DFT results

compound; space group; theory; result
monoclinic Ni3Mo2O8(TeO3); No. 12; HSE06, on the structure from r²SCAN; electronic permittivity 4.45
trigonal AlSiTe3; No. 162; r2SCAN meta-GGA; electronic permittivity 9.50
orthorhombic Gd3FeO6; No. 36; HSE06, on the structure from r²SCAN; electronic permittivity 4.07
AlTaO4; Pbcn; r²SCANh; "electronic permittivity 4.29; lowest optical vibration at Γ 91 cm⁻¹; highest vibration at Γ, with the longitudinal shift 883 cm⁻¹"
orthorhombic BaAu2GeSe4; No. 20; r2SCAN meta-GGA; electronic permittivity 8.01
Na3Sr2TaO6; Fddd; PBE0; "electronic permittivity 3.13; lowest optical vibration at Γ 61 cm⁻¹; highest vibration at Γ, with the longitudinal shift 679 cm⁻¹"
cubic Hg3BeTe4; No. 215; r2SCAN meta-GGA; electronic permittivity 11.57
orthorhombic SrV2O5; No. 59; HSE06, on the structure from r²SCAN+U; electronic permittivity 3.76